DFT results

## IrPtCuAl3 in Pmmm, orthorhombic
GGA-PBE results
remark: doubtful: it includes the strain energy of another functional's geometry
ΔE_f: -0.4 eV/atom

## tin carbide in P63mc, hexagonal, -3% axial strain in the [1-100] direction
GGA-PBEsol results
cell volume per atom: 16 Å3/atom

## titanium orthosilicate in F-43m, cubic
rigid-ion Morse (force field) results
longitudinal acoustic velocity (polycrystalline average): 8.934 km s⁻¹
transverse acoustic velocity v_T in polycrystalline form: 4.216 km s⁻¹
θ_D from elastic constants: 520.2 K

## ReMoS4 in P-3m1, on the lattice of TaMoS4
LDA results
density of states N(E) averaged over approximately E_F ± 0.4 eV: 0.487 states/eV per atom

## CuNiF4 in Cmmm, orthorhombic
PBE+U results
maximum atom-resolved spin moment: 1.853 μB

## Ni2CuZn3 in P4/mmm, tetragonal, (110) in-plane biaxial strain of -2%
RPBE results
density of states N(E) averaged over approximately E_F ± 0.2 eV: 0.420 states/eV per atom
strain energy per atom: 7.784 meV atom⁻¹
average in-plane normal stress (+ tensile, − compressive): -5.236 GPa

## ZrTiVN in P-6m2, hexagonal
GGA-PBEsol results
cell volume per atom: 14 Å3/atom

## Ge4SSe3 in P4/mmm, tetragonal
PET-OMAD-S (machine-learned potential) results
ΔE_f: -0.2 eV/atom